Calculated properties

## thermal Rh ALD on Rh(111) (Rh(Me-amd)(CO)$_2$ + NH$_3$), doses: 10 Pa for 2 s then 100 Pa for 10 s, with 5 s purges, Me-amd: N,N'-dimethylacetamidinate
a mean-field microkinetic model on optB88-vdW//rev-vdW-DF2 (worse than guessing on published processes) results
remark: this model missed its lab check; the model has no sink for the precursor's carbon, so any that stays limits growth; no growth of Rh, with solid C favoured; that may be false, as this functional puts deposition too far uphill; not yet steady
net Rh growth per cycle (200 °C): 0.0098 atoms/nm²

## AB-type thermal ALD process (A = [RhCl(CO)$_2$]2, B = SiH$_2$I$_2$) for RhSi on Si-terminated RhSi(011) in the MnP structure (lattice constants b < a < c), doses: 10 Pa for 2 s then 100 Pa for 10 s, with 5 s purges
a mean-field microkinetic model on r²SCAN+rVV10//rev-vdW-DF2 (worse than guessing on published processes) results
remark: this model missed its lab check; growth from the precursor alone may be false; the model has no sink for the precursor's carbon, so any that stays limits growth; saturation is unsure, as dense layers rebuild the surface; no growth of RhSi, with solid SiO2 favoured; that may be false, as this functional puts deposition too far uphill; not yet steady
net Rh growth per cycle (100 °C): 0.00 atoms/nm²
net Si growth per cycle (100 °C): 0.00 atoms/nm²